{"compound": "NbMoCu6", "space_group": "P-6m2", "method": "PET-MAD-S 1.6 (machine-learned potential)", "lowest optical phonon at the zone centre (negative if imaginary) [cm⁻¹]": 58.29}
{"compound": "ScPbPCl2", "space_group": "P-6m2", "method": "LDA", "lowest optical phonon at the zone centre (negative if imaginary) [cm⁻¹]": -113.5}